Simulation summary

We ran r2SCAN+rVV10 on a surface Pt atom (bonded to H and 9 Pt, and to Si of the adsorbate; 0.2 Å above the adsorbate-free surface's top heavy atom; one of 2 alike) beside reacted SiH2Cl2 (split into Cl2Si (on Pt) and 2 × H (on Pt)) on bare Pt(111) (coverage 0.94 per nm²) (remark: other products may be lower) and found that its r(Pt-H) is 1.86 Å, its Pt-Pt bond length (min) is 2.79 Å, its longest Pt–Pt bond length is 2.91 Å and its interatomic distance of the Pt-Si bond (substrate to adsorbate) is 2.28 Å.